Q: What does r2SCAN on r2SCAN+rVV10 geometries give for a surface Si atom (bonded to 3 Si, and to Cl of the adsorbate; 0.3 Å above the adsorbate-free surface's top heavy atom) beside reacted BCl3 (split into BCl2 (on Si) and Cl (on Si)) on unpassivated Si(111) surface in the 2×2 adatom–rest-atom structure (coverage 0.65 per nm²) (remark: the real surface's full reconstruction is left out; other products may be lower)?
A: The Bader charge on Si in the ground state is 0.78 e and the Q_Bader of Si (final state, incl. core-hole charge) is -0.02 e.